ωB97M-V//r2SCAN+rVV10 gives the reaction Al* + F* + HCl(g) → AlCl* + HF(g) at a top Al atom (originally bonded to 6 F) on α-AlF3(01-12) at its sixfold site (1.92 nm² cell) (remark: not checked against measurements) a reaction energy of the ligand's uptake of 0.31 eV.